First-principles data

Compound & Space group & System & Theory & Remark & Result \\
\hline
(101)-oriented alpha-cristobalite SiO$_{2}$ with a silanol number of 4.9 OH/nm2 (all single silanols) & - & reaction O-Si(SiCl3)Cl2* + H2O → O-SiCl2(OH)* + SiHCl3 (co-reactant's ligand exchange; following O-H* + Si2Cl6 → O-Si(SiCl3)Cl2* + HCl; the grafted Si is bonded to one O of the surface; SiCl3 = trichlorosilyl), 1.63 nm² surface cell & transition-state theory on HSE06-D3(BJ)//r2SCAN+rVV10 & r2SCAN+rVV10 missed its lab check on barriers; a higher saddle may lie on the way; other bonds change too & log10 k for the surface reaction of the adsorbed reactant (k in s⁻¹, 300 °C) -3.3; log10 k for the surface reaction of the adsorbed reactant (k in s⁻¹, 400 °C) -1.0 \\
C_i near the SiO$_{2}$/4H-SiC(0001) and (000-1) interfaces (structure model 3) & - & 3.6 Å into the 4H-SiC from interface 2, the C face, (000-1), of 4H-SiC against SiO2, bonded to 1 C + 3 Si at charge +2, bonded to 1 C + 3 Si at charge -2, Fermi level at the VBM of 4H-SiC, against graphite & HISS & one site in one model; not checked against measurements & formation energy of the defect with charge q = +2 3.34 eV; formation energy of the defect with charge q = +1 4.32 eV; formation energy of the defect with charge q = 0 6.15 eV \\
hydroxylated monoclinic HfO2(001), with 7.6 bridging OH per nm² & - & band of the O-H stretch of hydrogen-bonded OH bonded to two Hf (the 3rd highest in wavenumber of 3 such; one mode per cell) at the reacting site before the step O-H* + (O)2HfCl2* → (O)3HfCl* + HCl (earlier: HfCl4 binds at O-H and loses Cl as HCl, then the grafted group loses Cl as HCl to another O-H; one surface proton had also moved), 1.1 nm² cell & r2SCAN+rVV10 & - & mean bond distance of the stretching bonds 1.001 angstrom; bond-parallel Cartesian force constant k$_{∥}$ between the two bonded atoms 31.9 eV/Å²; d(H···O) 1.66 angstrom \\
wurtzite AlN & P63mc & Mg on Al's site next to Y on Al's site, charge -1, atom: Y with 5 N at 2.12 to 2.90 Å, part of the defect & PBEsol ΔSCF on r2SCAN geometries & such values missed their lab check, which had only other elements & Y 3d core-level binding energy shift relative to substitutional Y on the Al site in charge state 0 -0.64 eV \\